Formula & Symmetry & Method & Surface energy [J/m²] \\
\hline
CaPt(110) surface & Pm-3m & DFT-PBE & 0.77 \\
CuHg3Te4(110) surface & P-43m & DFT-PBE & 0.18 \\
Sr3Rh4Pb4(001) surface & I4/mmm & DFT-PBE & 0.29 \\
Ba3MgS3Cl2(001) surface & Pnma & r2SCAN+rVV10 & 0.53 \\